DFT results

A (001)-oriented surface of LiNbO$_3$ (C2/c) (9.8 Å film) was studied in WC, where its ionisation energy equals 5.94 eV. Within DFT-PBE, the (0001) surface of WRh3 (P63/mmc) (8.7 Å film) is found to have a work function Φ of 5.00 eV. Within SevenNet-0 (machine-learned potential), a Si atom occupying an Al lattice site (site 2 of 2) in ordered Ga$_{0.25}$Al$_{0.75}$As (P$\bar{3}$m1) (1 in 12) is found to have a ΔE$_{sub}$ of 0.85 eV. Within DFT-r2SCAN, a neutral O monovacancy (6-fold site) in Sr$_2$RuNbO$_6$ (I4/m) (30-atom cell) is found to have an average DOS within approximately ±0.4 eV of the Fermi level of 0.257 states/eV per atom, a spin polarization around the Fermi energy of -90.01 %, a net spin magnetisation per cell of 3 μ_B and a largest local magnetic moment (spin contribution) of 0.949 μ_B. Within rSCAN, a neutral Ga monovacancy (site 2 of 6) in Ga$_6$AlAs$_7$ (Cm) (42-atom cell, from the pure elements) (remark: doubtful: it includes the strain energy of another functional's geometry) is found to have a defect formation energy of 3.76 eV. A neutral La interstitial in La2O3 (P-3m1) (under -1% of biaxial strain in the (0001) plane, 30-atom cell, La-rich) was studied in revPBE+D3(BJ) (remark: doubtful: it includes the strain energy of another functional's geometry), where its defect formation energy equals 5.64 eV. A Sn atom occupying a Ga lattice site in GaBP$_2$ (R3m) (1 in 7) was studied in DFT-r2SCAN (remark: doubtful: it includes the strain energy of another functional's geometry), where its ΔE$_{sub}$ equals 2.47 eV. VNbO$_4$ (I4$_1$md) was studied in PET-OMat-S (machine-learned potential), where its average volume per atom equals 11.6 A^3/atom.